Computed values

- free-standing θ-Al2O3(-201) slab (C2/m) with 6 cation layers, indices based on a 11.8 × 2.9 × 5.6 Å unit cell, 2×1 supercell, coverage of 4 H2O per 41 Å² on each side: LDA on r²SCAN+rVV10 geometries (remark: not checked against measurements; some molecules are loosely bound and turn easily; sensitive to the arrangement of H) magnitude of the vacuum-level step across the film 0.00 eV
- a-InGaZnO4 at a low density of 5.53 g/cm³, In atom (neighbours O at 2.03, 2.05, 2.22, 2.26, 2.27 and 2.60 Å; nearest metal Zn at 3.13 Å; 4.59 Å from the defect) at an O vacancy holding one H (charge 0; as H on metal; the missing O was bonded to 2 In and 1 Ga; nearest metals In at 1.7 Å, In at 2.1 Å, Ga at 2.9 Å, Zn at 3.0 Å and Ga at 3.1 Å): HSE06 on r²SCAN geometries (remark: a learned potential made the glass; it may ionize in a larger cell; this form is never the stable one in HSE06) integrated s spin density within the atom's PAW sphere 0.002 electrons, p-orbital spin population in the atom's PAW sphere 0.000 electrons, d contribution to the atomic spin moment inside the PAW sphere 0.000 electrons
- (100) surface of TiN, initially bare, with 2.8 hydrogen atoms added per square nanometer, recoil ejection of TiH from the surface, center-of-mass impulse on TiH along the outward normal, with its Ti atom 1.74 Å below the highest atom and 5 Ti-N bonds to the substrate, cell area 0.71 nm², T = 0 K: r²SCAN ⟨d(Ti-N)⟩ to the surface before the kick 2.16 Å, Ti-H bond length within the group before the kick 1.74 Å, pre-recoil total Bader charge of the fragment 1.34 e, Bader charge on the kicked Ti atom before the kick 1.84 e, average QTAIM charge of the N atoms directly bonded to it before the impulse -1.71 e
- interstitial O at the interfaces of SiO2 on both polar surfaces of GaN, 0.2 Å into the GaN from interface 1, the Ga face, (0001), of GaN against SiO2, bonded to 4 Ga at charge +2, bonded to 3 Ga at charge -2: TASK (remark: one site in one model; not converged with the cell's size; its depth differs with its charge; the same calculation in HSE06 missed its lab check) thermodynamic charge-state transition energy (0/-1) from the valence band top of GaN 1.06 eV, thermodynamic charge-state transition energy (-1/-2) from the valence band top of GaN 2.16 eV
- beta-trisilicon tetranitride (space group P63/m), substitutional Re on the Si site, charge +2, spin 1/2, about Cs symmetry, nucleus: Re with 4 N at 1.84 to 1.87 Å, part of the defect and with the most spin: DD-PBE0 on HSE06 geometries (remark: transition-metal guests' couplings missed their lab check; the orbital term is left out, and may be large) anisotropic ¹⁸⁷Re hyperfine constant b (A∥ = a + 2b) 196 MHz
- (111) surface of CdF2, reaction CdBr* + F* + SiBr4(g) → CdBr2* + SiFBr3(g) at a top Cd atom (originally bonded to 7 F), lateral cell area of 1.50 nm²: RPBE//r²SCAN+rVV10 (remark: not checked against measurements) energy change on ligand uptake -1.11 eV
- MgZnO2, Pmc2₁ phase, with 6.25% of Mg replaced by Hf (1.3 × 10^21 cm^-3), ordered-alloy model without spin-orbit coupling, periodic arrangement of neutral dopant atoms, undoped bulk r2SCAN cell dimensions: r²SCAN (remark: not checked against measurements) rigid-band Fermi level above the CBM of the pristine host at the same electron density 1.563 eV, DOS at the Fermi level in the rigid-band approximation (undoped host, same electron density) 3.4e+21 per eV per cm³
- pristine Co(0001), Co atom (in C5H5Co; bonded to 5 C, and to 3 Co of the surface) of the adsorbed product of the step Co(C5H5)(CO)* → Co(C5H5)* + CO* (earlier: CoCp(CO)2 dissociates at its bond to CO), coverage 1.19 × 10¹⁴ cm⁻²: r²SCAN ΔSCF on r²SCAN+rVV10 geometries (remark: its lab check passed, but had no case like this; its calibration, in a metal, may not carry over; the product may have lower forms; about the mean of a spin-split line; less sure for a transition metal in a compound) Co 2p3/2 BE (vs. E_F, one-point calibration to experiment) 778.48 eV
- V_As near the HfO2/GaAs(110) interface, depth 3.1 Å into GaAs from interface 1 (top GaAs(110)/HfO2 interface), bonded to 4 Ga: HSE06 (remark: one site in one model; one charge is only metastable; the defect moves or rebonds away from this site; this method missed its lab check) vertical transition level relative to the valence band maximum of GaAs, q = -1 → -2 1.62 eV, Franck-Condon relaxation energy in charge state -2 after the vertical transition from -1 0.26 eV, vertical transition level relative to the valence band maximum of GaAs, q = -2 → -1 1.11 eV, Franck-Condon relaxation energy in charge state -1 after the vertical transition from -2 0.26 eV, ΔQ (-1/-2) 3.3 amu^½ Å
- amorphous Ga-Zn oxide (Ga:Zn = 5:1), Ga atom (bonded to 4 O; 3.65 Å from the defect) at interstitial H (charge +1; as a hydroxyl; nearest metals Ga at 2.3 Å, Zn at 2.3 Å, Ga at 2.7 Å, Ga at 3.0 Å and Ga at 3.6 Å): HSE06 on r²SCAN geometries (remark: such values missed their lab check; a learned potential made the glass; the sign means little, as η is near 1) C_Q (e²qQ/h) of ⁷¹Ga 21.0 MHz
- Si dangling bond (backed by two O and one Si) with added S near the interface of SiO2 on Si0.75Ge0.25(110) strained to Si, 1.4 Å from interface 1 on the amorphous SiO2 side: HSE06 (remark: one site in one model; one charge is only metastable; a lower structure may be missing; the passivant also bonds to other atoms; this method missed its lab check) thermodynamic charge-state transition energy (+1/-1) from the valence band top of Si0.75Ge0.25 -0.11 eV, thermodynamic charge-state transition energy (0/-1) from the valence band top of Si0.75Ge0.25 -0.34 eV
- α-cristobalite SiO2(101) with 4.9 single silanols per nm², etch step (*O)SiCl3 + HCl(g) + H2O(g) → *OH + H2O(g) + SiCl4(g) (HCl breaking the last Si-O back bond, with H2O as the proton's relay; once the site has reacted with 2 HCl), 1.63 nm² cell: HSE06-D3(BJ)//r²SCAN+rVV10 (remark: not checked against measurements; a proton is already shared or passed in the adsorbed state; other bonds change too) co-adsorption energy of the two reactant molecules (negative if bound) -1.32 eV
- hydrogen interstitial (H_i) in amorphous In-Hf oxide with In:Hf = 5:1, number of atoms: 155, sample index: 3, Fermi level: CBM, reference: ½H2: DD-PBE0 (remark: a learned potential made the glass; not checked against measurements; includes a lasting rearrangement of the glass) formation energy E_f at the most favorable site for OH with two neighboring trapped electrons at charge -1 0.17 eV
- zero-bias (short-circuit) capacitor with Ir(110) contacts on both sides of a P21/c HfO2(001) layer, 8 cation planes, clamped to the polar-phase lattice, diad axis a along the polar phase's long axis, fcc iridium electrodes lattice-matched to the film, ideally abrupt, monodomain: HSE06 band edges on the r²SCAN+rVV10 line-up (remark: this method missed its lab check) Φ_Bn averaged over both interfaces 2.54 eV, two-interface average hole barrier Φ_h 3.22 eV
- magnesium and niobium co-doped tetragonal-phase ZrO2 (P42/nmc), at 6.25% and 12.5% of cation sites, respectively, no applied stress, one SQS realization with cell contents Zr26Nb4Mg2O64: r²SCAN (remark: the same calculation in r2SCAN+rVV10 missed its lab check) total energy relative to the ferroelectric orthorhombic phase (Pca21) 22.0 meV per formula unit
- Co2Si (space group Pnma), randomly placed Si atoms on Co sites, 6.2 per 100 lattice sites, or 9% of the Co sites, begun with parallel moments: LDA on PBEsol geometries (remark: any ferromagnetism of this host is weak, and may not be real) g(E_F), electronic density of states per atom at the Fermi level 0.87 states/(eV atom)
- the first transition state in the aqueous cleavage of the Si-H bond of SiH(GeH3)(OH)-H (a cluster model of SiGe) by OH⁻, 3 further explicit waters, etchant at 1 mol/L, associative path; at this point: Si-O forms: B3LYP-D4/C-PCM length of the Si–H bond to the leaving group 1.501 Å, absolute value of the imaginary frequency 56 1/cm, Si-O distance (forming bond) 2.696 Å, ∠(forming bond, bond to LG) 178 deg
- isolated slab with 3 metal-atom layers built from bulk ferroelectric Pca21 Hf0.5Zr0.5O2 in the (001) orientation, c-axis polarization, alternating hafnium and zirconium planes, uptake of 2 H2O per face, negative face gaining 1 H⁺ from the positive face, both per 26 Å² cell: r²SCAN+rVV10 (remark: not checked against measurements; the bare film is only metastable; sensitive to the arrangement of H) IP − IP_bare (each from the bulk valence band edge and averaged over both faces) -1.59 eV
- monoclinic zirconium oxide, pair made of substitutional Mg on the Zr site and substitutional Cl on the O site, charge -2, spin 1/2, on the O site with 3 Zr at a mean 2.09 Å, about C1 symmetry, nucleus: Zr with 7 O at 2.05 to 2.29 Å, 3.29 Å from the atom with the most spin: DD-PBE0 on HSE06 geometries atomic spin population (Voronoi partitioning) 0.038 electrons
- amorphous In-Ga-Zn oxide (In:Ga:Zn = 3:1:1), O atom (neighbours Zn at 1.89 Å (which has 3 O), In at 2.20 Å (6 O), In at 2.23 Å (6 O), In at 2.25 Å (6 O)), defect-free, quenched sample 5, 1 eV broadening, energy scale calibrated to ZnO's measured peak: LAK with a full core hole on r²SCAN geometries (remark: not checked against measurements; a learned potential made the glass) maximum cross-section σ_max of the 1st of 2 O K-edge absorption peaks 1.50 Mb, oxygen K-edge photoabsorption cross section at peak 2 of 2 0.72 Mb
- product complex of the gas-phase protolysis Ta(N(CH3)2)5 + HI → Ta(N(CH3)2)4I + HN(CH3)2, multiplicity = 1: ωB97X-D3(BJ) tantalum–nitrogen distance for the bond that the reaction cleaves 2.45 Å, Mayer bond index of the Ta-N bond that the reaction cleaves 0.31, hydrogen–iodine distance for the bond that the reaction cleaves 2.72 Å, Mayer bond index of the H-I bond that the reaction cleaves 0.03, Ta–I distance (bond formed in the reaction) 2.89 Å, Ta-I MBO (bond formed on reaction) 0.92
- pristine Ta(110), Al atom (in C2H5Al; bonded to 2 C, and to 3 Ta of the surface) of reacted AlMe2Cl (split into C2H5Al (on Ta), H (on Ta) and Cl (on Ta)), coverage 0.81 × 10¹⁴ cm⁻²: RPBE ΔSCF on r²SCAN+rVV10 geometries (remark: its lab check passed, but had no case like this; its calibration, in a metal, may not carry over; other products may be lower) Al 2p3/2 BE (vs. E_F, one-point calibration to experiment) 72.51 eV
- gas-phase conversion of Mo(N(CH3)2)4 to Mo(N(CH3)2)3(SiH3) by Si2H6 with elimination of SiH3N(CH3)2: transition-state theory with Eckart tunneling on PW6B95-D3(BJ)//ωB97X-D3(BJ) (remark: not checked against measurements; needs a change of spin, so may be far slower; another path may be far faster) log10(k_∞/cm³ molecule⁻¹ s⁻¹) at 100 °C on the singlet surface -23.8, log10(k_∞/cm³ molecule⁻¹ s⁻¹) at 200 °C on the singlet surface -22.1, log10(k_∞/cm³ molecule⁻¹ s⁻¹) at 300 °C on the singlet surface -21.0, log10(k_∞/cm³ molecule⁻¹ s⁻¹) at 400 °C on the singlet surface -20.1
- non-crystalline In-Ga oxide of metal composition In:Ga = 3:1, O atom (bonded to 4 In; 2.98 Å from the defect) at interstitial H (charge +1; as a hydroxyl; nearest metals Ga at 2.5 Å, In at 2.6 Å, In at 2.9 Å, In at 3.0 Å and In at 3.1 Å): HSE06 on r²SCAN geometries (remark: such values missed their lab check; a learned potential made the glass) ¹⁷O quadrupolar coupling constant C_Q -2.23 MHz